First-principles data

compound	symmetry	system	functional	average lattice parameter a referred to the host unit cell [angstrom]
W	No. 229	ordered substitutional alloy with Ga occupying 1/16 of the W sites, charge-neutral W15Ga cell with Pm-3m symmetry	RPBE	3.191
Mo	No. 229	ordered substitutional alloy with Al occupying 1/16 of the Mo sites, charge-neutral Mo15Al cell with Pm-3m symmetry	PBEsol	3.126
TiN	No. 225	ordered substitutional alloy with O occupying 1/8 of the N sites, neutral Ti8N7O cell of symmetry Fm-3m	PBEsol	4.212